Calculated properties

Task: estimate the mBEEF result for RuRh₂Al₃ (space group #164) (remark: doubtful: it includes the strain energy of another functional's geometry).
Answer: E_form -1.21 eV per atom

Q: What does r2SCAN give for AuInGa₄Se₈ (space group #111)?
A: The E_form is -0.61 eV per atom.

Q: What does BLYP give for CaTiN2 (space group Pmmn)?
A: The E_form is -1.79 eV per atom.

Q: What does r2SCAN give for La₂NiAgGe₄ (space group #38) (remark: doubtful: it includes the strain energy of another functional's geometry)?
A: The E_form is -0.67 eV per atom.

Q: What does TM give for Sc₄Bi₃Te (space group #65) (remark: doubtful: it includes the strain energy of another functional's geometry)?
A: The E_form is -0.84 eV per atom.

Q: What does r2SCAN give for Zr₂NiBiP (space group #194)?
A: The E_form is -0.87 eV per atom.

Task: estimate the r2SCAN result for NaIn2Br3 (space group C2/c) (C2 order with 56% unlike pairs).
Answer: E_form -1.15 eV per atom

Task: estimate the SevenNet-l3i5 (machine-learned potential) result for Hf₃TiC₂Te₂ (space group #164).
Answer: E_form -0.84 eV per atom

Q: What does PBEsol give for Co₂Pt₅Ni₅ (space group #12)?
A: The E_form is -0.07 eV per atom.

Task: estimate the optPBE-vdW result for Zn₂SbV₃O₈ (space group #166) (remark: not the ground state).
Answer: E_form -1.96 eV per atom

Task: estimate the SevenNet-0 (machine-learned potential) result for Ir2Pd2CoNi3Si4 (space group Amm2).
Answer: E_form -0.62 eV per atom

Task: estimate the r2SCAN result for CaTiNb₂O₈ (space group #119).
Answer: E_form -2.92 eV per atom

Task: estimate the PET-MAD-S 1.6+D3(BJ) (machine-learned potential) result for β-indium monoselenide (P63/mmc before relaxation).
Answer: E_form -0.67 eV per atom
As measured, InSe (phase not stated) has a formation enthalpy of -120 kJ/mol.

Q: What does PBEsol give for YBiTe (space group #129)?
A: The E_form is -1.06 eV per atom.

Q: What does PET-OMat-S (machine-learned potential) give for Cu2HfSe3 (space group C2/m)?
A: The E_form is -0.73 eV per atom.

Task: estimate the LDA result for AgCu3Zn4 (space group P4/mmm) (remark: doubtful: it includes the strain energy of another functional's geometry).
Answer: E_form -0.07 eV per atom

Q: What does SevenNet-l3i5 (machine-learned potential) give for WNb3C2N2 (space group P3m1)?
A: The E_form is -0.44 eV per atom.

Task: estimate the OFR2 result for BaRuN₃ (space group #63).
Answer: E_form -0.45 eV per atom

Task: estimate the PBEsol result for Ti2GaN (space group R-3m).
Answer: E_form -1.30 eV per atom

Q: What does r2SCAN give for IrNi₃Co₆Al₂ (space group #156) (remark: doubtful: it includes the strain energy of another functional's geometry)?
A: The E_form is -0.14 eV per atom.

Q: What does MACE-MPA-0 (machine-learned potential) give for Ca₃Zn₂Ga (space group #164)?
A: The E_form is -0.33 eV per atom.

Q: What does PBEsol give for Co₃Al₃Si (space group #166)?
A: The E_form is -0.51 eV per atom.

Q: What does r2SCAN give for Ag₂SbAlSe₄ (space group #40)?
A: The E_form is -0.36 eV per atom.

Q: What does MS-PBEl give for PuRu₃B₂ (space group #191)?
A: The E_form is -0.45 eV per atom.